Calculated properties

[PET-OMAD-S (machine-learned potential)] MgAu6In (P-6m2): lowest optical phonon at the zone centre (negative if imaginary) = 53.70 cm⁻¹
[MACE-MPA-0 (machine-learned potential)] Cd2HgCu2S5 (R3m): lowest optical phonon at the zone centre (negative if imaginary) = 22.42 cm⁻¹
[DFT (r2SCAN)] AgF2H (P63/mmc): lowest optical phonon at the zone centre (negative if imaginary) = 17.36 cm⁻¹, mean electronic relative permittivity = 2.299, long-wavelength refractive index (mean over directions) = 1.516, birefringence (extraordinary less ordinary index) = 0.031
[DFT (PBEsol)] brownmillerite Sr2In2O5 (Ima2), +2.4% biaxial strain in the (100) plane: lowest optical phonon at the zone centre (negative if imaginary) = 74.06 cm⁻¹
[PET-OMAD-S (machine-learned potential)] Be3ZnSeTe3 (Pm), +2% biaxial strain in the (100) plane, other dimensions held: lowest optical phonon at the zone centre (negative if imaginary) = 54.15 cm⁻¹
[HISS] Mn3Pb (Fm-3m) (remark: not the ground state): lowest optical phonon at the zone centre (negative if imaginary) = 84.77 cm⁻¹
[DFT (r2SCAN)] Al4TiSnO10 (Amm2): lowest optical phonon at the zone centre (negative if imaginary) = 145.5 cm⁻¹
[SevenNet-0 (machine-learned potential)] InAl2As2Bi (P3m1): lowest optical phonon at the zone centre (negative if imaginary) = 35.19 cm⁻¹